{"formula": "AgBSe2", "sg": "I-42d", "case": "(110) surface, 4.0 Å film", "xc": "vdW-DF-C09", "EA [eV]": 3.68}
{"formula": "(100) ordered In0.2Al0.8P surface", "sg": "I-4", "case": "17.5-Å-thick slab", "xc": "HISS", "EA [eV]": 4.07}
{"formula": "MgZn3SeTe3", "sg": "Cm", "case": "(010) surface, 6.4 Å film", "xc": "BEEF-vdW", "EA [eV]": 3.68}
{"formula": "(11-20) NiPtHf2Si2 surface", "sg": "R3m", "case": "10.4-Å-thick slab", "xc": "hybrid DFT (HSE06)", "EA [eV]": 3.85}